DFT results

According to r2SCAN on HSE06 geometries, interstitial titanium in diamond-cubic Ge (at the measured lattice, charge +1, spin 3/2, about Td symmetry, nucleus: Ge with 4 Ge at 2.45 Å, 8.49 Å from the atom with the most spin, mean of 12 alike) (remark: the isotropic part lacks core polarization) has a ⁷³Ge isotropic HF parameter a of -0.55 MHz and a ⁷³Ge axial hyperfine parameter b (defined by A∥ = a + 2b) of 0.01 MHz.

According to DD-PBE0 on HSE06 geometries, copper at the germanium position in argutite (GeO2) (charge -2, spin 1/2, about C2h symmetry, nucleus: Ge with 6 O at 1.80 to 1.93 Å, 2.83 Å from the atom with the most spin, mean of 2 alike) (remark: the isotropic part lacks core polarization) has a ⁷³Ge isotropic HF parameter a of 3.65 MHz and a ⁷³Ge axial hyperfine parameter b (defined by A∥ = a + 2b) of 0.10 MHz.

According to DD-PBE0 on HSE06 geometries, Re on Si's site in zinc-blende SiGe in F-43m (an ordered alloy, charge 0, spin 1/2, about D2d symmetry, nucleus: Ge with 4 Si at 2.40 Å, 6.05 Å from the atom with the most spin, mean of 4 alike) (remark: the isotropic part lacks core polarization) has a ⁷³Ge isotropic HF parameter a of 0.50 MHz and a ⁷³Ge axial hyperfine parameter b (defined by A∥ = a + 2b) of 0.13 MHz.